Simulation summary

Q: What does r2SCAN+SOC give for hole carriers in CaSO4 (calcium sulfate) (P6_422)?
A: The maximum S²σ/τ at room temperature is 6.4 ×10¹⁰ W/(m K² s), the maximum S²σ/τ at 600 K is 9.6 ×10¹⁰ W/(m K² s) and the maximum S²σ/τ at 900 K is 11 ×10¹⁰ W/(m K² s).

Task: estimate the HSE06+SOC result for electrons in Ba2Sn (Pnma).
Answer: (PF/τ)_max (300 K, abs(S) ≥ 100 μV/K) 2.4 ×10¹⁰ W/(m K² s), (PF/τ)_max (600 K, abs(S) ≥ 100 μV/K) 6.8 ×10¹⁰ W/(m K² s) and (PF/τ)_max (900 K, abs(S) ≥ 100 μV/K) 19 ×10¹⁰ W/(m K² s)

Task: estimate the HSE06+SOC result for electrons in NiSiTe (Pca21).
Answer: maximum S²σ/τ at room temperature 1.7 ×10¹⁰ W/(m K² s), maximum S²σ/τ at 600 K 6.6 ×10¹⁰ W/(m K² s) and maximum S²σ/τ at 900 K 10 ×10¹⁰ W/(m K² s)

Q: What does HSE06+SOC give for hole carriers in LuOBr (lutetium oxybromide) (P4/nmm)?
A: The (PF/τ)_max (300 K, abs(S) ≥ 100 μV/K) is 8.1 ×10¹⁰ W/(m K² s).

Q: What does HSE06+SOC give for n-type carriers in BiRuTe (P2_1/c)?
A: The (PF/τ)_max (300 K, abs(S) ≥ 100 μV/K) is 11 ×10¹⁰ W/(m K² s).

Task: estimate the HSE06+SOC result for hole carriers in BaCdSbF (P4/nmm).
Answer: (PF/τ)_max (600 K, abs(S) ≥ 100 μV/K) 12 ×10¹⁰ W/(m K² s) and (PF/τ)_max (900 K, abs(S) ≥ 100 μV/K) 29 ×10¹⁰ W/(m K² s)

Q: What does HSE06+SOC give for n-type carriers in AgSb(PO4)2 (P-3)?
A: The maximum S²σ/τ at room temperature is 3.0 ×10¹⁰ W/(m K² s), the maximum S²σ/τ at 600 K is 8.1 ×10¹⁰ W/(m K² s) and the maximum S²σ/τ at 900 K is 14 ×10¹⁰ W/(m K² s).

Q: What does r2SCAN+SOC give for electrons in Be3N2 (Ia-3)?
A: The (PF/τ)_max (600 K, abs(S) ≥ 100 μV/K) is 18 ×10¹⁰ W/(m K² s).